DFT results

According to DFT-r2SCAN, F_O in amorphous In-Ga-Zn-O (In:Ga:Zn = 1:3:6) (oxygen site, original nearest neighbors: Ga 1.93 Å, Zn 1.96 Å, Zn 1.99 Å, Zn 2.05 Å) (remark: a learned potential made the glass; not checked against measurements; one site in one model; in a larger cell the conduction band may take its electrons) has a transition level ε(+1/-1) measured down from the CBM of -1.03 eV.

According to rev-vdW-DF2 on r2SCAN+rVV10 geometries, Mo single atom on freestanding graphene with a one-hexagon pore whose 6 edge atoms are singly passivated by F (remark: the same calculation in r2SCAN+rVV10 missed its lab check; a lower state that displaces an atom of the sheet isn't counted) has an adsorption energy at the most stable site, relative to the isolated atom (positive = bound) of 0.96 eV and an energy relative to an adatom on the pristine sheet at its deepest site of -0.60 eV.

According to r2SCAN with spin–orbit coupling + Boltzmann transport with a constant mean free path, La3Pd4Ge4 in Immm (r2SCAN structure, axes a < b < c) (remark: the same calculation in r2SCAN missed its lab check; so anisotropic that a polycrystal's value can lie far from the mean) has an apparent charge-carrier density from the modulus of the mean Hall constant at 295 K of 3.02 ×10²² cm⁻³ and a carrier Hall mobility normalised to a mean free path of 1 nm at 295 K of 1.16 cm² V⁻¹ s⁻¹.

At the RPBE on rescaled r2SCAN geometries level, RuAl in Pm-3m, cubic shows a bulk DOS at the Fermi level of 0.855 states/(eV atom).

According to DFT-r2SCAN, a N interstitial defect (N_i) in Ir in Fm-3m, cubic (NH3/H2 atmosphere at 1 bar per gas, in the absence of compound formation) (remark: this method missed its lab check on heats of solution) has a log10 of the nitrogen solubility (atoms per host atom) at 100 °C of -47.9, a log10 of the nitrogen solubility (atoms per host atom) at 400 °C of -26.0 and a log10 of the nitrogen solubility (atoms per host atom) at 800 °C of -15.7.

According to DFT-r2SCAN, the interstitial N2 molecule in InGaZnO4 (amorphous, low density, 4.75 g/cm³) (q = 0, uncoordinated N2 molecule, no metal bonded to either N) (remark: a learned potential made the glass) has a length of the N-N bond of 1.093 Å, a highest defect-mode frequency in the harmonic, fixed-host approximation of 2422 cm^-1 and a mean Bader atomic charge QB of the specified N atoms of -0.01 e.

According to DFT-r2SCAN, Hf in P6_3/mmc, hexagonal has a bulk modulus B of 110 GPa. Experiment gives Hf (hcp, P63/mmc) a bulk modulus of 108 GPa.

At the transition-state theory on HSE06-D3(BJ)//r2SCAN+rVV10 level, bis(tert-butylimido)bis(dimethylamido)molybdenum adsorbed on β-Si3N4(0001) with 6.0 OH/nm² and 6.0 NH/nm² (surface cell area 1.50 nm², p = 10 Pa) (remark: not checked against measurements; the slab has a lower form) shows a log₁₀ of the equilibrium fractional surface coverage of the undissociated molecule at 250 °C, reactions excluded of -5.6.

At the ωB97X-D3(BJ) level, gaseous Zn(NHMe)2⁻ (doublet, anion of: bis(methylamido)zinc) (remark: the ion is at best metastable) shows a center-to-ligand Zn-N separation of 1.927 Å and a ∠N–Zn–N of 121 deg.

At the ωB97M-V//ωB97X-D3(BJ) level, the gas-phase abstraction reaction of H atoms with Nb(CH3)3Cl2 to give Nb(CH3)3Cl and HCl shows an Eckart transmission coefficient for the highest-energy transition state at 100 °C of 5.7, an Eckart transmission coefficient for the highest-energy transition state at 200 °C of 2.8, an Eckart transmission coefficient for the highest-energy transition state at 300 °C of 2 and an Eckart transmission coefficient for the highest-energy transition state at 400 °C of 1.7.

According to one-shot HSE06 on r2SCAN+rVV10 orbitals and geometries, a free-standing (112) film of 8 cation layers cut from tetragonal (P42/nmc) HfO2 (indexed on a 3.6 × 3.6 × 5.2 Å cell, 1×2 cell, bare) (remark: not checked against measurements) has a bulk energy difference ΔE, parent phase minus monoclinic (P21/c) phase of 155.5 meV per cation.

At the PBEsol (partly with r2SCAN force constants) + Boltzmann transport (3- and 4-phonon scattering) level, zinc blende GaSb (remark: the host's gap nearly or wholly closes in this functional; only informally compared with measurements) shows an isotopically pure lattice thermal conductivity at 300 K of 30.8 W/m·K.

At the ωB97X-D3(BJ) level, gaseous SeH(OiPr)⁻ (doublet, anion of: hydrido(isopropoxo)selenium) shows a center-to-ligand Se-H separation of 1.465 Å, a R_Se–O of 2.426 Å and a θ_H-Se-O of 81 deg.

According to DFT-PBEsol, molybdenum atoms randomly occupying silicon lattice sites in Mo3Si in Pm-3n, cubic (3.1 defects per 100 lattice sites, i.e. 12% of the Si sublattice) has a shortest Si–Si distance of 4.18 Å, a closest Si···Mo contact of 2.69 Å and a shortest Mo–Mo distance of 2.41 Å.

At the r2SCAN+rVV10 level, AlMe2Cl adsorbed on fluorinated bixbyite Y2O3(111), with 3.1 bridging F per nm² (adsorbed without dissociation, 0.52/nm²) shows a surface deformation energy of 0.47 eV, an adsorbate preparation energy of 0.80 eV, an adsorbate-surface interaction energy E_int at the adsorbed geometry of -4.30 eV and a nonlocal dispersion component of E_ads of -0.38 eV.

At the rev-vdW-DF2 level, Ru(PF3)* dissociation into Ru* and PF3* on P-precovered Ru(0001) (5.9 P/nm²) (simulation cell of 1.02 nm² in the surface plane) (remark: this method missed its lab check on clean surfaces' barriers; the surface itself rearranges; an adsorbed state may be short-lived; the barrier may be too low, as DFT didn't follow the whole path) shows a reverse barrier height, Eb,rev, from products at infinite separation on the surface of 1.20 eV.